DFT results

compound; space group; functional; result
tetragonal TaNb₄W₄; I4/mmm, No. 139; r²SCAN; "mean Bader charge (Ta) 0.64 e; mean Bader charge (Nb) 0.44 e; mean Bader charge (W) -0.60 e"
orthorhombic Y₇NiSe₅; Cmcm, No. 63; r²SCAN; "electrons per atom (filled shells, Y 4d) 2.1; band centre from the Fermi level (filled shells, Y 4d) -2.90 eV; electrons per atom (filled shells, Ni 3d) 8.8; band centre from the Fermi level (filled shells, Ni 3d) -1.80 eV; electrons per atom (filled shells, Se 4p) 4.6; band centre from the Fermi level (filled shells, Se 4p) -5.08 eV"
Ga2Se2S; Cc; r²SCAN; mean electron mass 0.23 m_e
tetragonal ZrTiAuIn; P4mm, No. 99; r²SCAN; "absorption of a small sphere in water (400 to 700 nm) 17 μm²/μm³; absorption of a small sphere in water (700 to 1350 nm) 6.4 μm²/μm³"